Simulation summary

[r2SCAN + Boltzmann transport with a constant mean free path] bcc thallium, DFT-r2SCAN optimised crystal structure (remark: not checked against measurements; the lattice has imaginary phonons at 295 K in one or more functionals): three-axis average of the transverse orbital MR at a field-mean free path product of 100 T nm = 0.83 %, three-axis average of the transverse orbital MR at a field-mean free path product of 1000 T nm = 20 %, orbital LMR at B × MFP = 100 T nm (mean of three axes) = 0.68 %, orbital LMR at B × MFP = 1000 T nm (mean of three axes) = 10 %
[PBEsol + Boltzmann transport with a constant mean free path] GaLa3Br3 (No. 221), DFT-r2SCAN optimised crystal structure (remark: not checked against measurements; without dispersion, so weakly bound layers or chains may lie too far apart): three-axis average of the transverse orbital MR at a field-mean free path product of 100 T nm = 1.4 %, three-axis average of the transverse orbital MR at a field-mean free path product of 1000 T nm = 41 %, orbital LMR at B × MFP = 100 T nm (mean of three axes) = 0.40 %, orbital LMR at B × MFP = 1000 T nm (mean of three axes) = 3.9 %
[r2SCAN + spin-orbit coupling + Boltzmann transport with a constant mean free path] AuGa (Pnma), r2SCAN structure, axes b < a < c (remark: not checked against measurements): three-axis average of the transverse orbital MR at a field-mean free path product of 100 T nm = 1.8 %, three-axis average of the transverse orbital MR at a field-mean free path product of 1000 T nm = 47 %, orbital LMR at B × MFP = 100 T nm (mean of three axes) = 0.69 %, orbital LMR at B × MFP = 1000 T nm (mean of three axes) = 13 %
[r2SCAN + spin-orbit coupling + Boltzmann transport with a constant mean free path] D1a Ni4Mo, DFT-r2SCAN optimised crystal structure (remark: not checked against measurements): three-axis average of the transverse orbital MR at a field-mean free path product of 100 T nm = 1.0 %, three-axis average of the transverse orbital MR at a field-mean free path product of 1000 T nm = 32 %, orbital LMR at B × MFP = 100 T nm (mean of three axes) = 0.58 %, orbital LMR at B × MFP = 1000 T nm (mean of three axes) = 22 %
[LAK + Boltzmann transport with a constant mean free path] Cu4RbSe3 (No. 123), DFT-r2SCAN optimised crystal structure (remark: not checked against measurements): three-axis average of the transverse orbital MR at a field-mean free path product of 100 T nm = 0.75 %, three-axis average of the transverse orbital MR at a field-mean free path product of 1000 T nm = 32 %, orbital LMR at B × MFP = 100 T nm (mean of three axes) = 0.22 %, orbital LMR at B × MFP = 1000 T nm (mean of three axes) = 3.0 %
[LAK + Boltzmann transport with a constant mean free path] BaIrGe3 (I4mm), r2SCAN structure (remark: not checked against measurements): three-axis average of the transverse orbital MR at a field-mean free path product of 100 T nm = 0.58 %, three-axis average of the transverse orbital MR at a field-mean free path product of 1000 T nm = 27 %, orbital LMR at B × MFP = 100 T nm (mean of three axes) = 0.23 %, orbital LMR at B × MFP = 1000 T nm (mean of three axes) = 8.7 %
[r2SCAN + Boltzmann transport with a constant mean free path] Pt2Ga (Pmma), r2SCAN structure, axes b < c < a (remark: not checked against measurements): three-axis average of the transverse orbital MR at a field-mean free path product of 100 T nm = 2.6 %, three-axis average of the transverse orbital MR at a field-mean free path product of 1000 T nm = 74 %, orbital LMR at B × MFP = 100 T nm (mean of three axes) = 0.81 %, orbital LMR at B × MFP = 1000 T nm (mean of three axes) = 9.1 %
[HSE06 + Boltzmann transport with a constant mean free path] RuAl6 (Cmcm), r2SCAN structure, axes b < a < c (remark: not checked against measurements): three-axis average of the transverse orbital MR at a field-mean free path product of 100 T nm = 3.6 %, three-axis average of the transverse orbital MR at a field-mean free path product of 1000 T nm = 110 %, orbital LMR at B × MFP = 100 T nm (mean of three axes) = 2.0 %, orbital LMR at B × MFP = 1000 T nm (mean of three axes) = 23 %
[r2SCAN + Boltzmann transport with a constant mean free path] Heusler AlScAu2, DFT-r2SCAN optimised crystal structure (remark: not checked against measurements): three-axis average of the transverse orbital MR at a field-mean free path product of 100 T nm = 1.3 %, three-axis average of the transverse orbital MR at a field-mean free path product of 1000 T nm = 40 %, orbital LMR at B × MFP = 100 T nm (mean of three axes) = 0.83 %, orbital LMR at B × MFP = 1000 T nm (mean of three axes) = 10 %
[PBEsol + Boltzmann transport with a constant mean free path] SnNi2Zr2 (No. 127), DFT-r2SCAN optimised crystal structure (remark: not checked against measurements): three-axis average of the transverse orbital MR at a field-mean free path product of 100 T nm = 1.1 %, three-axis average of the transverse orbital MR at a field-mean free path product of 1000 T nm = 41 %, orbital LMR at B × MFP = 100 T nm (mean of three axes) = 0.68 %, orbital LMR at B × MFP = 1000 T nm (mean of three axes) = 21 %
[PBEsol + Boltzmann transport with a constant mean free path] Pb3Zr5 (No. 193), DFT-r2SCAN optimised crystal structure (remark: not checked against measurements): three-axis average of the transverse orbital MR at a field-mean free path product of 100 T nm = 2.4 %, three-axis average of the transverse orbital MR at a field-mean free path product of 1000 T nm = 55 %, orbital LMR at B × MFP = 100 T nm (mean of three axes) = 1.2 %, orbital LMR at B × MFP = 1000 T nm (mean of three axes) = 21 %
[HSE06 + Boltzmann transport with a constant mean free path] B2 AuMg, DFT-r2SCAN optimised crystal structure (remark: not checked against measurements): three-axis average of the transverse orbital MR at a field-mean free path product of 100 T nm = 0.62 %, three-axis average of the transverse orbital MR at a field-mean free path product of 1000 T nm = 19 %, orbital LMR at B × MFP = 100 T nm (mean of three axes) = 0.17 %, orbital LMR at B × MFP = 1000 T nm (mean of three axes) = 5.9 %
[r2SCAN + Boltzmann transport with a constant mean free path] NaSnS2 (R-3m), r2SCAN structure (remark: not checked against measurements; the lattice has imaginary phonons at 295 K in one or more functionals): three-axis average of the transverse orbital MR at a field-mean free path product of 100 T nm = 0.30 %, three-axis average of the transverse orbital MR at a field-mean free path product of 1000 T nm = 18 %, orbital LMR at B × MFP = 100 T nm (mean of three axes) = 0.22 %, orbital LMR at B × MFP = 1000 T nm (mean of three axes) = 12 %
[LAK + Boltzmann transport with a constant mean free path] hexagonal tantalum disilicide, DFT-r2SCAN optimised crystal structure (remark: not checked against measurements): three-axis average of the transverse orbital MR at a field-mean free path product of 100 T nm = 0.69 %, three-axis average of the transverse orbital MR at a field-mean free path product of 1000 T nm = 26 %, orbital LMR at B × MFP = 100 T nm (mean of three axes) = 0.48 %, orbital LMR at B × MFP = 1000 T nm (mean of three axes) = 17 %
[LAK + Boltzmann transport with a constant mean free path] PdBiTe (No. 198), DFT-r2SCAN optimised crystal structure (remark: not checked against measurements; without dispersion, so weakly bound layers or chains may lie too far apart): three-axis average of the transverse orbital MR at a field-mean free path product of 100 T nm = 1.8 %, three-axis average of the transverse orbital MR at a field-mean free path product of 1000 T nm = 62 %, orbital LMR at B × MFP = 100 T nm (mean of three axes) = 1.0 %, orbital LMR at B × MFP = 1000 T nm (mean of three axes) = 32 %
[r2SCAN + spin-orbit coupling + Boltzmann transport with a constant mean free path] Pt2Sn3 (P63/mmc), r2SCAN structure (remark: not checked against measurements): three-axis average of the transverse orbital MR at a field-mean free path product of 100 T nm = 1.9 %, three-axis average of the transverse orbital MR at a field-mean free path product of 1000 T nm = 65 %, orbital LMR at B × MFP = 100 T nm (mean of three axes) = 0.51 %, orbital LMR at B × MFP = 1000 T nm (mean of three axes) = 9.2 %
[r2SCAN + Boltzmann transport with a constant mean free path] LiTi3S6 (P-3m1), r2SCAN structure (remark: not checked against measurements; without dispersion, so weakly bound layers or chains may lie too far apart): three-axis average of the transverse orbital MR at a field-mean free path product of 100 T nm = 1.6 %, three-axis average of the transverse orbital MR at a field-mean free path product of 1000 T nm = 73 %, orbital LMR at B × MFP = 100 T nm (mean of three axes) = 0.58 %, orbital LMR at B × MFP = 1000 T nm (mean of three axes) = 36 %
[r2SCAN + Boltzmann transport with a constant mean free path] Ru2B3 (No. 194), DFT-r2SCAN optimised crystal structure (remark: not checked against measurements): three-axis average of the transverse orbital MR at a field-mean free path product of 100 T nm = 0.29 %, three-axis average of the transverse orbital MR at a field-mean free path product of 1000 T nm = 14 %, orbital LMR at B × MFP = 100 T nm (mean of three axes) = 0.025 %, orbital LMR at B × MFP = 1000 T nm (mean of three axes) = 0.99 %
[PBEsol + Boltzmann transport with a constant mean free path] BaAs3 (No. 12), r²SCAN geometry, cell setting with c < b < a (remark: not checked against measurements; without dispersion, so weakly bound layers or chains may lie too far apart; it has a gap, or nearly one, in some functional, so may be no metal): three-axis average of the transverse orbital MR at a field-mean free path product of 100 T nm = 2.9 %, three-axis average of the transverse orbital MR at a field-mean free path product of 1000 T nm = 110 %, orbital LMR at B × MFP = 100 T nm (mean of three axes) = 1.1 %, orbital LMR at B × MFP = 1000 T nm (mean of three axes) = 12 %
[r2SCAN + Boltzmann transport with a constant mean free path] Ca5Pd2 (C2/c), r2SCAN structure, axes b < c < a (remark: not checked against measurements): three-axis average of the transverse orbital MR at a field-mean free path product of 100 T nm = 4.9 %, three-axis average of the transverse orbital MR at a field-mean free path product of 1000 T nm = 100 %, orbital LMR at B × MFP = 100 T nm (mean of three axes) = 2.9 %, orbital LMR at B × MFP = 1000 T nm (mean of three axes) = 50 %
[r2SCAN + Boltzmann transport with a constant mean free path] Ga3Re (No. 136), DFT-r2SCAN optimised crystal structure (remark: not checked against measurements): three-axis average of the transverse orbital MR at a field-mean free path product of 100 T nm = 2.1 %, three-axis average of the transverse orbital MR at a field-mean free path product of 1000 T nm = 52 %, orbital LMR at B × MFP = 100 T nm (mean of three axes) = 1.0 %, orbital LMR at B × MFP = 1000 T nm (mean of three axes) = 22 %
[r2SCAN + Boltzmann transport with a constant mean free path] GaRh5Sc2B2 (No. 127), DFT-r2SCAN optimised crystal structure (remark: not checked against measurements): three-axis average of the transverse orbital MR at a field-mean free path product of 100 T nm = 3.0 %, three-axis average of the transverse orbital MR at a field-mean free path product of 1000 T nm = 71 %, orbital LMR at B × MFP = 100 T nm (mean of three axes) = 1.6 %, orbital LMR at B × MFP = 1000 T nm (mean of three axes) = 36 %
[LAK + Boltzmann transport with a constant mean free path] NiSc (No. 221), DFT-r2SCAN optimised crystal structure (remark: not checked against measurements): three-axis average of the transverse orbital MR at a field-mean free path product of 100 T nm = 0.43 %, three-axis average of the transverse orbital MR at a field-mean free path product of 1000 T nm = 13 %, orbital LMR at B × MFP = 100 T nm (mean of three axes) = 0.28 %, orbital LMR at B × MFP = 1000 T nm (mean of three axes) = 8.1 %
[r2SCAN + Boltzmann transport with a constant mean free path] CsCl-type BeTi, DFT-r2SCAN optimised crystal structure (remark: not checked against measurements): three-axis average of the transverse orbital MR at a field-mean free path product of 100 T nm = 1.7 %, three-axis average of the transverse orbital MR at a field-mean free path product of 1000 T nm = 82 %, orbital LMR at B × MFP = 100 T nm (mean of three axes) = 1.1 %, orbital LMR at B × MFP = 1000 T nm (mean of three axes) = 23 %